Calculated properties

Q: What does HSE12 give for ScVB4(11-20) (P6/mmm, hexagonal) (film thickness 7.6 Å) (remark: doubtful: it includes the strain energy of another functional's geometry)?
A: The surface energy per unit area is 3.50 J/m².

Q: What does PET-MAD-S 1.6+D3(BJ) (machine-learned potential) give for TiSiC2(11-20) (R3m, rhombohedral) (film thickness 7.9 Å) (remark: doubtful: the cells may differ in a second way, such as a distortion that only some of them made, so their differences needn't come from the stated change)?
A: The surface energy per unit area is 2.41 J/m².

Q: What does PBEsol give for Mn5Ga6(001) (Immm, orthorhombic) (film thickness 17.7 Å)?
A: The surface energy per unit area is 1.59 J/m².

Task: estimate the WC result for Sc5SnTe5(010) (C2/m, monoclinic) (film thickness 8.7 Å) (remark: doubtful: it includes the strain energy of another functional's geometry).
Answer: surface energy per unit area 0.53 J/m²

Task: estimate the HSE06 result for the (110) surface of Ir2InGa (P4/mmm) (12.6 Å film) (remark: doubtful: it includes the strain energy of another functional's geometry).
Answer: surface energy per unit area 1.79 J/m²

Q: What does SOGGA give for CoNiCu3(11-20) (R3m, rhombohedral) (film thickness 3.7 Å) (remark: doubtful: it includes the strain energy of another functional's geometry)?
A: The surface energy per unit area is 2.40 J/m².

Task: estimate the HSE06 result for Ba2GeNAs(010) (P21/m, monoclinic) (film thickness 6.3 Å).
Answer: surface energy per unit area 0.42 J/m²

Q: What does r²SCAN give for LaGaAl3(100) (I4mm, tetragonal) (film thickness 6.4 Å)?
A: The surface energy per unit area is 0.97 J/m².